Simulation summary

r2SCAN meta-GGA run on ordered AgIn0.5Ga0.5O2 (R-3m, No. 166), 1 + 1 superlattice finished: density ρ = 7.230 g cm⁻³, average nearest-neighbour interatomic distance = 2.078 Å, cell parameter a = 3.128 Å, c-axis lattice parameter = 37.74 Å, average distance between Ga and its 6 nearest neighbours = 2.043 Å, average distance between In and its 6 nearest neighbours = 2.142 Å
r2SCAN meta-GGA run on Ag5H4F (C2/m) finished: density ρ = 8.012 g cm⁻³, average nearest-neighbour interatomic distance = 2.021 Å, cell parameter a = 10.66 Å, lattice parameter b = 2.879 Å, c-axis lattice parameter = 7.982 Å, β (conventional cell) = 107.9 deg
GGA-PBEsol run on LaPt2Cu (Cmmm, No. 65) finished: density ρ = 13.84 g cm⁻³, average nearest-neighbour interatomic distance = 2.918 Å, average distance between Cu and its 12 nearest neighbours = 2.930 Å
HSE06 hybrid DFT run on K2Cs2SSe (P4mm) finished: density ρ = 3.099 g cm⁻³, average nearest-neighbour interatomic distance = 3.192 Å, cell parameter a = 5.299 Å, c-axis lattice parameter = 8.682 Å, mean distance d_avg of the 12 nearest atoms from the Cs site = 3.833 Å